Calculated properties

crystal & symmetry & functional & result \\
\hline
Ti8WGa2 & C2/m & DFT-r2SCAN & net magnetic moment μ 0.00 Bohr magnetons per atom \\
O$_{2}$Ti$_{5}$ & #15 & DFT-r2SCAN & density of electronic states at ε$_{F}$ 0.39 per eV per atom \\
AgGeMg$_{2}$ & #123 & DFT-r2SCAN & unscreened Drude plasma energy 8.06 eV; lowest bare plasma energy over all polarisations 6.69 eV; lowest plasmon frequency 13.44 eV; −Re(ε)/Im(ε) at a wavelength of 633 nm 2.3; solar absorptance of an opaque sample 17 %; light transmittance τ$_{v}$ of a 10 nm layer 30 % \\
BaSrMgSbP & Cmc21 & r2SCAN+rVV10 & elastic constant C$_{11}$ 83.4 GPa; elastic constant C$_{12}$ 28.7 GPa; elastic constant C$_{13}$ 27.8 GPa; elastic constant C$_{22}$ 62.2 GPa; elastic constant C$_{23}$ 21.7 GPa; elastic constant C$_{33}$ 62.8 GPa \\